First-principles data

monoclinic Al₂TiCl₈ (space group P2₁/c) by HSE06 => size of the largest magnetic moment inside any titanium atomic sphere 1.56 Bohr magnetons
AgCu2MgO2(SeO4)2 (space group P1) by HSE06 => size of the largest magnetic moment inside any copper atomic sphere 0.73 Bohr magnetons
triclinic Gd₅Co₂O₁₂ (space group P1) by HSE06 => size of the largest magnetic moment inside any gadolinium atomic sphere 6.88 Bohr magnetons, size of the largest magnetic moment inside any cobalt atomic sphere 1.71 Bohr magnetons, size of the largest magnetic moment inside any oxygen atomic sphere 0.11 Bohr magnetons
Cu2MnCl5 (space group Cm) by HSE06 => size of the largest magnetic moment inside any manganese atomic sphere 4.35 Bohr magnetons, size of the largest magnetic moment inside any copper atomic sphere 0.35 Bohr magnetons, size of the largest magnetic moment inside any chlorine atomic sphere 0.11 Bohr magnetons
AgAu2F8 (space group P-1) by HSE06 => size of the largest magnetic moment inside any silver atomic sphere 0.62 Bohr magnetons
Rb2UI4F2 (space group C2/m) by HSE06 => size of the largest magnetic moment inside any uranium atomic sphere 1.57 Bohr magnetons
CuZn(OH)3Cl (space group P21/m) by HSE06 => size of the largest magnetic moment inside any copper atomic sphere 0.76 Bohr magnetons
triclinic CaFe₄(PO₄)₄ (space group P1) by HSE06 => size of the largest magnetic moment inside any iron atomic sphere 3.88 Bohr magnetons, size of the largest magnetic moment inside any oxygen atomic sphere 0.12 Bohr magnetons
RaNi2F6 (space group P-31m) by HSE06 => size of the largest magnetic moment inside any nickel atomic sphere 1.76 Bohr magnetons
monoclinic NiPd₂O₂(SeO₄) (space group C2/c) by HSE06 => size of the largest magnetic moment inside any nickel atomic sphere 1.67 Bohr magnetons
monoclinic HgIrBr₆ (space group C2/m) by HSE06 => size of the largest magnetic moment inside any iridium atomic sphere 0.51 Bohr magnetons, size of the largest magnetic moment inside any bromine atomic sphere 0.11 Bohr magnetons
orthorhombic Hf₂TiN₃ (space group Immm) by HSE06 => size of the largest magnetic moment inside any titanium atomic sphere 0.73 Bohr magnetons
Ta3Te4 (space group C2/m) by HSE06 => size of the largest magnetic moment inside any tantalum atomic sphere 0.81 Bohr magnetons
monoclinic K₃CoF₆ (space group C2/m) by HSE06 => size of the largest magnetic moment inside any cobalt atomic sphere 3.22 Bohr magnetons, size of the largest magnetic moment inside any fluorine atomic sphere 0.10 Bohr magnetons
KCoMn2Br8 (space group P2/m) by HSE06 => size of the largest magnetic moment inside any manganese atomic sphere 4.36 Bohr magnetons, size of the largest magnetic moment inside any cobalt atomic sphere 2.67 Bohr magnetons
Rh2O3(II)-type Cr₂O₃ by HSE06 => size of the largest magnetic moment inside any chromium atomic sphere 2.41 Bohr magnetons; vs experiment: Cr2O3 (corundum, R-3c): ordered moment 2.8 μB (for Cr, neutron diffraction)